Simulation summary

compound	symmetry	case	functional	remark	result
NbRu2Sm	No. 123	-	DFT (r2SCAN)	4f moments left out	largest local moment 0.12 μB; magnetization 0.03 T; abs((N_↑ − N_↓)/(N_↑ + N_↓)) at EF 37 %
SrPd2Zn3	P6/mmm	(11-21) surface	DFT (r2SCAN)	on (11−21), with the saddle 0.37 eV below the gas	r2SCAN activation energy for H2S dissociation from the gas phase 0.00 eV